Compound  Space group  Case  Theory  Remark  Result
Ca$_6$VS$_8$  Fm-3m, cubic  -  PBEsol+DMFT  -  largest long-lived d-shell local moment in the paramagnetic state 1.103 μB; highest instantaneous on-site magnetic moment of the d electrons 1.743 μB
MnAl  Pm-3m, cubic  substitutional W on the Al site, 12.5% W doping  DFT (r2SCAN)  -  DOS near E$_F$ (about ±0.4 eV) 0.549 states/eV per atom; spin polarization P close to the Fermi level -32.85 %; net magnetic moment of the simulation cell (spin only) 25.53 μB; maximum local spin moment 3.433 μB
Ag3CuIn3  P63/mmc  (10-11) surface, 7.6 Å film  optPBE-vdW  -  vacuum work function 4.24 eV
Nb$_2$WB$_6$  R-3m, rhombohedral  -  DFT (r2SCAN)  -  volumetric mass density 8.833 g/cm³; average nearest-neighbor distance 1.962 angstrom; lattice parameter a 5.319 angstrom; length of lattice vector c 10.00 angstrom; average distance between Nb and its 12 nearest neighbours 2.437 angstrom; average distance between W and its 12 nearest neighbours 2.428 angstrom
TaWSSe$_3$  Cm, monoclinic  -  HSE06+D3(BJ)  -  DOS near E$_F$ (about ±0.4 eV) 0.277 states/eV per atom
In3Ga2N5  Cm  Si substituting for N (site 2 of 5), 1 in 15  DFT-LDA  doubtful: the moment doesn't fit the electron count, so bands are partly filled on this k-mesh  calculated energy separation between the highest filled and lowest empty states 0.000 eV
Pd$_5$Ni (101)  P4/mmm, tetragonal  t$_{film}$ = 10.6 Å  WC  -  vacuum work function 4.76 eV
A15 V$_3$Ge  -  neutral missing Ge atom, 32-site supercell  r2SCAN+SOC  -  DOS near E$_F$ (about ±0.4 eV) 1.237 states/eV per atom
Nb$_{14}$RuPt  Cmmm, orthorhombic  neutral H interstitial defect, 32-site supercell  SOGGA  -  DOS near E$_F$ (about ±0.4 eV) 0.900 states/eV per atom
Ba3Pd3GaSi2Ge6  Fmm2  -  PET-OMAD-S (machine-learned potential)  -  cell volume per atom 20.8 A^3/atom
Hf5Te4Se4  C2/m  -  DFT (r2SCAN)  -  formation energy per atom -1.18 eV atom⁻¹
CsSnSb (110)  C2/m, monoclinic  t$_{film}$ = 8.4 Å  vdW-DF3-opt1  -  VBM depth below vacuum 3.74 eV
VPd$_2$Au$_2$ (110)  I4/mmm, tetragonal  t$_{film}$ = 5.9 Å  hybrid DFT (HSE06)  -  DOS near E$_F$ (about ±0.2 eV) 0.492 states/eV per atom
BaZnS$_2$O$_8$  P-3, trigonal  neutral S interstitial, 36-atom host supercell, chemical potentials taken from the elemental phases  hybrid DFT (HSE06)  -  formation enthalpy 3.40 eV
LiZr$_3$  I4/mmm, tetragonal  neutral antisite Li on the Zr sublattice (site 2 of 2), 32-atom host supercell, Zr-rich regime  optB88-vdW  doubtful: it includes the strain energy of another functional's geometry  formation enthalpy 0.27 eV
β-NiMn  -  -  hybrid DFT (HSE06)  -  DOS near E$_F$ (about ±0.4 eV) 0.124 states/eV per atom; spin polarization P close to the Fermi level 98.00 %; maximum local spin moment 4.071 μB
rhombohedral Bi  R-3m  Co substituting for Bi, 1 in 32  DFT-LDA  doubtful: it includes the strain energy of another functional's geometry  energy of substitution 1.86 eV
InAl$_4$P$_5$  Cm, monoclinic  substitutional Mg on the In site, sublattice concentration 1/5  hybrid DFT (HSE06)  -  calculated widest band gap in the vicinity of the Fermi level 2.095 eV; calculated energy separation between the highest filled and lowest empty states 0.000 eV
In$_4$Ga$_2$AlP$_7$  Cm, monoclinic  neutral missing Ga atom (site 1 of 2), 42-site supercell  hybrid DFT (HSE06)  -  calculated widest band gap in the vicinity of the Fermi level 1.771 eV; calculated energy separation between the highest filled and lowest empty states 0.000 eV
SrMgZn$_2$Ge$_2$ (11-20)  P-3m1, trigonal  t$_{film}$ = 6.4 Å  DFT (PBEsol)  -  surface energy σ 0.84 J/m^2
InSb3Se6  P21/m  (010) surface, 8.2 Å film  N12  -  electron affinity (EA) 3.78 eV
NbMo$_3$C$_2$N$_2$  P-6m2, hexagonal  neutral antisite C on the N sublattice, 32-atom host supercell, chemical potentials taken from the elemental phases  r2SCAN+D3(BJ)-ATM  -  formation enthalpy 1.57 eV
TiNbNi$_2$Zn$_2$  -  thin (10-10)-oriented layer, roughly 15 angstroms thick  DFT (r2SCAN)  -  vacuum work function 4.85 eV
IrAl$_3$  P6$_3$/mmc, hexagonal  substitutional In on the Al site (3-fold site), 1.85% In doping  DFT (r2SCAN)  -  lattice parameter a 4.286 angstrom; length of lattice vector c 7.740 angstrom; change in cell volume per atom 0.665 %